PBEsol ΔSCF on r2SCAN+rVV10 geometries predicts that a Cl atom (bonded to Hf; one of 4 alike) of intact adsorbed HfCl4 on amorphous Si₃N₄ with areal densities of 4.3 × 10¹⁴ NH₂/cm² and 4.3 × 10¹⁴ NH/cm² (coverage 0.86 per nm²) (remark: its lab check passed, but had no case like this; one small patch, and a learned potential made the glass; the surface is metastable, as it has a lower form) has a core-level Cl 2p3/2 binding energy (from the vacuum level of the adsorbate-free surface, calibrated to one measured line) of 202.43 eV.

harmonic transition-state theory on optB88-vdW//rev-vdW-DF2 predicts that the reaction CoCp2* → Co(Cp)* + (Cp)* on Al/Co-terminated CoAl(110) (remark: the same calculation in rev-vdW-DF2 missed its lab check on barriers; the saddle has no imaginary mode on a rigid slab; DFT didn't follow the whole path) has a log10 of the backward rate constant in s⁻¹ (300 °C, per site at unit coverages) of -8.8 and a log10 of the reaction probability per collision from the gas (300 °C) of -3.4.

PBE0-D3(BJ)//ωB97X-D3(BJ) predicts that the gas-phase dissociative ionization e⁻ + AcOMe → CH3C(O)OCH2⁺ + H + 2 e⁻ (parent molecule: methyl acetate) has a thermochemical threshold energy at 0 K of 11.39 eV.

r2SCAN ΔSCF on r2SCAN+rVV10 geometries predicts that a surface Zr atom (bonded to 5 O, and to Cl of the adsorbate; 0.8 Å below the adsorbate-free surface's top heavy atom) beside reacted AlCl3 (split into AlCl2 (on O and Zr) and Cl (on Zr)) on clean m-ZrO₂(1̄11) (coverage 0.75 per nm²) (remark: its lab check passed, but had no case like this; its calibration, in a metal, may not carry over; other products may be lower; less sure for a transition metal in a compound) has a core-level Zr 3d5/2 binding energy (from the vacuum level of the adsorbate-free surface, calibrated to one measured line) of 186.71 eV.

harmonic transition-state theory on RPBE//rev-vdW-DF2 gives *(CH₃)₂NNH₂ → *CH₃N(CH₂)NH₂ + *H on Ir(111) predosed with fluorine to 11.6 atoms nm⁻² (1.03 nm² cell) (remark: any barrier to entering the layer is left out; may be too fast, as any rise to the separated fragments isn't counted) a log10 of the reaction probability per collision from the gas (300 °C, if the layer doesn't block it) of 0.0.

RPBE//r2SCAN+rVV10 predicts that the reaction HCl(g) → Cl(surface) + 1/2 H2(g) on InP(110) surface carrying 8.2 adsorbed chlorine atoms per nm², with no adsorbates beforehand (1.47 nm² cell) (remark: r2SCAN+rVV10 missed its lab check on metals; a rebuilt layer, which a real surface needn't reach) has a mean reaction energy (from zero up to this coverage) of -0.43 eV.

r2SCAN gives interstitial H in a-InGaZnO₄ at a reduced density of 5.53 g/cm³ (168-atom sample no. 4) (remark: a learned potential made the glass; not checked against measurements; the RPA puts such levels lower in energy; corrected for the glass's own relaxation) a transition level below conduction band (+1/-1, between each charge's most stable site, counting only the hydride at -1) of -0.91 eV and a transition level below conduction band (+1/-1, between each charge's most stable site) of -0.42 eV.

r2SCAN+rVV10 gives the reaction B-C + H2O → B-OH + H-C of one molecule with one B-C bond in non-crystalline SiBCN with 8 atom % H (represented by Si₂₈B₂₄N₅₄C₈H₁₀) (at one 1.61 Å bond picked as typical, with the attacked B bonded to 2 N and 1 C, and the leaving C to 1 B and 3 Si at angles of 102°, 110° and 132° to the bond, at the transition state) (remark: the glass is a bond-switching model; other bonds change too; a higher saddle may lie on the way) a Bader charge of the attacked B of 2.31 e, a Bader charge of the leaving C of -2.64 e, a Bader charge of the molecule's O of -1.46 e and a Bader charge of the transferred H of 0.47 e.